DFT results

compound, symmetry, case, theory, remark, result
α-Al2O3, R-3c, "Ge on Al's site next to N on O's site, in its lowest form at each charge", DFT-HSE06, not checked against measurements, "minimum principal component of the elastic dipole tensor for q = 0 (positive = expansive) 4.4 eV; intermediate principal elastic dipole component, charge 0 (sign convention: positive = expansive) 5.1 eV; largest principal value of the elastic dipole tensor in charge state 0 (positive for lattice expansion) 6.6 eV"
tetragonal rutile SnO2, -, "ruthenium at an interstitial site (Ru_i), at the energy minimum of the migration path", DFT-r2SCAN, a rival form or path lies close; the supercell may bias an open shell's anisotropy; not checked against measurements, "P_min (q = +2, EF at VBM), lowest principal value of the elastic dipole tensor Pij (P > 0 for expansion) 7.1 eV; elastic dipole P_mid (intermediate eigenvalue, positive for outward expansion of the crystal), charge +2, EF = VBM 8.7 eV; largest principal value of the elastic dipole tensor in charge state +2 with the Fermi level at the VBM (positive for lattice expansion) 22.6 eV"
alpha-quartz SiO2, No. 154, "phosphorus–tin complex (P_Si–Sn_Si), ground-state configuration in each charge state", DFT-r2SCAN, not checked against measurements, "P_min (q = +1, EF at VBM), lowest principal value of the elastic dipole tensor Pij (P > 0 for expansion) -3.8 eV; elastic dipole P_mid (intermediate eigenvalue, positive for outward expansion of the crystal), charge +1, EF = VBM 2.5 eV; largest principal value of the elastic dipole tensor in charge state +1 with the Fermi level at the VBM (positive for lattice expansion) 3.8 eV"
HfSiO4, I41/amd, "N on O's site next to Ti on Hf's site, in its lowest form at each charge", DD-r2SCAN, not checked against measurements, "P_min (q = +1, EF at VBM), lowest principal value of the elastic dipole tensor Pij (P > 0 for expansion) -10.8 eV; elastic dipole P_mid (intermediate eigenvalue, positive for outward expansion of the crystal), charge +1, EF = VBM -4.4 eV; largest principal value of the elastic dipole tensor in charge state +1 with the Fermi level at the VBM (positive for lattice expansion) 0.5 eV"
ordered Hf0.5Zr0.5O2, No. 7, "gallium–tungsten complex (Ga_Hf–W_Hf), ordered alloy, lowest-energy configuration for each charge state", DFT-HSE06, the supercell may bias an open shell's anisotropy; not checked against measurements, "P_min (q = -1, EF at VBM), lowest principal value of the elastic dipole tensor Pij (P > 0 for expansion) -6.2 eV; elastic dipole P_mid (intermediate eigenvalue, positive for outward expansion of the crystal), charge -1, EF = VBM -5.7 eV; largest principal value of the elastic dipole tensor in charge state -1 with the Fermi level at the VBM (positive for lattice expansion) -0.8 eV"
4H-SiC, P63mc, "Al on Si's site next to Be on Si's site, in its lowest form at each charge", DD-r2SCAN, the spin is unsure; not checked against measurements, "minimum principal component of the elastic dipole tensor for q = 0 (positive = expansive) 0.0 eV; intermediate principal elastic dipole component, charge 0 (sign convention: positive = expansive) 6.8 eV; largest principal value of the elastic dipole tensor in charge state 0 (positive for lattice expansion) 8.1 eV"
HfO2, Pca21, "La on Hf's site next to Ta on Hf's site, in its lowest form at each charge", DFT-r2SCAN, not checked against measurements, "minimum principal component of the elastic dipole tensor for q = 0 (positive = expansive) 12.2 eV; intermediate principal elastic dipole component, charge 0 (sign convention: positive = expansive) 13.9 eV; largest principal value of the elastic dipole tensor in charge state 0 (positive for lattice expansion) 21.0 eV"
rhombohedral AlLaO3, -, "magnesium–hydrogen complex (Mg_Al–H_i), ground-state configuration in each charge state", DD-r2SCAN, "rough, as the host's stress is far from linear; not checked against measurements", "minimum principal component of the elastic dipole tensor for q = 0 (positive = expansive) 6.6 eV; intermediate principal elastic dipole component, charge 0 (sign convention: positive = expansive) 12.6 eV; largest principal value of the elastic dipole tensor in charge state 0 (positive for lattice expansion) 19.2 eV"
zinc-blende ZnS, F-43m, "interstitial B, in the lowest form on its migration path", DFT-HSE06, a rival form or path lies close; not checked against measurements, "P_min (q = -1, EF at VBM), lowest principal value of the elastic dipole tensor Pij (P > 0 for expansion) 7.4 eV; elastic dipole P_mid (intermediate eigenvalue, positive for outward expansion of the crystal), charge -1, EF = VBM 7.8 eV; largest principal value of the elastic dipole tensor in charge state -1 with the Fermi level at the VBM (positive for lattice expansion) 11.1 eV"
MgO, Fm-3m, "N on O's site next to Ti on Mg's site, in its lowest form at each charge", DFT-HSE06, the supercell may bias an open shell's anisotropy; not checked against measurements, "minimum principal component of the elastic dipole tensor for q = 0 (positive = expansive) 2.9 eV; intermediate principal elastic dipole component, charge 0 (sign convention: positive = expansive) 4.7 eV; largest principal value of the elastic dipole tensor in charge state 0 (positive for lattice expansion) 4.7 eV"
w-AlN, -, "scandium–silicon complex (Sc_Al–Si_Al), ground-state configuration in each charge state", DFT-r2SCAN, not checked against measurements, "P_min (q = -1, EF at VBM), lowest principal value of the elastic dipole tensor Pij (P > 0 for expansion) 5.8 eV; elastic dipole P_mid (intermediate eigenvalue, positive for outward expansion of the crystal), charge -1, EF = VBM 13.2 eV; largest principal value of the elastic dipole tensor in charge state -1 with the Fermi level at the VBM (positive for lattice expansion) 16.8 eV"
C, No. 227, "bismuth–vacancy complex (Bi_C–V_C), at the energy minimum of the migration path", DFT-HSE06, depends on the cell's size; the same calculation in r2SCAN missed its lab check, "P_min (q = -1, EF at VBM), lowest principal value of the elastic dipole tensor Pij (P > 0 for expansion) 7.2 eV; elastic dipole P_mid (intermediate eigenvalue, positive for outward expansion of the crystal), charge -1, EF = VBM 56.7 eV; largest principal value of the elastic dipole tensor in charge state -1 with the Fermi level at the VBM (positive for lattice expansion) 56.7 eV"